Simulation summary

Compound; Symmetry; Functional; E_f [eV atom⁻¹]
BaLaMn2S5; P4/mmm; DFT-r2SCAN; -1.8
Ba3Al2Ge4; C2/m; DFT-r2SCAN; -0.6
CaCo2Zn9; I41/amd; DFT-r2SCAN; -0.1
YZn2Ga; Amm2; DFT-r2SCAN; -0.5
Zr2Mn3Ga; R-3m; DFT-r2SCAN; -0.3
Ba2GeSe; Cmcm; r²SCAN+rVV10; -1.5
CsCl-type VTc; -; DFT-r2SCAN; -0.5
Ca3Ni3In; Cmcm; DFT-r2SCAN; -0.2
LaZnAsN; R3m; DFT-r2SCAN; -0.9
BaZn2(BO3)2; P-1; DFT-r2SCAN; -2.4
C14H28MnN6O4S2; P-1; r²SCAN+rVV10; -0.3
C28H20Br2HgN8O2; P-1; r²SCAN+rVV10; -0.1
Mn5Fe; C2/m; DFT-r2SCAN; 0.0
cesium hexabromouranate(V); R-3m; r²SCAN+U; -1.6
YAgMo2O8; P-1; DFT-r2SCAN; -2.3
NiIrSb; P4/nmm; DFT-r2SCAN; 0.0